r²SCAN + T-matrix and Boltzmann transport gives Ta on Ga's site in wurtzite GaN (P63mc) (charge +2, no free-carrier scattering, 1e20 defects/cm³) (remark: this method missed its lab check on dopants that give free carriers) a ⟨τph-def⁻¹⟩ at 1 THz (mass difference only) of 0.13 ns⁻¹, a ⟨τph-def⁻¹⟩ at 1.5 THz (mass difference only) of 0.82 ns⁻¹, a ⟨τph-def⁻¹⟩ at 2 THz (mass difference only) of 3.6 ns⁻¹, a ⟨τph-def⁻¹⟩ at 3 THz (mass difference only) of 67 ns⁻¹, a ⟨τph-def⁻¹⟩ at 4 THz (mass difference only) of 82 ns⁻¹ and a ⟨τph-def⁻¹⟩ at 6 THz (mass difference only) of 32 ns⁻¹.

ωB97X-D3(BJ) predicts that the product complex for the gas-phase ligand-exchange reaction RuCl2(CO)3 + BH3 → RuHCl(CO)3 + BH2Cl (singlet state) has a molar entropy at 298 K and 1 bar referenced to the isolated reactants of -160.2 J/(mol K), a bond length d_Cl–B of the additional bond between the two reacting species of 1.95 angstrom, a Mayer bond order of the extra chlorine–boron bond connecting the two reactant fragments of 0.75 and a Hirshfeld partial charge summed over the first reactant's atoms of 0.22 e.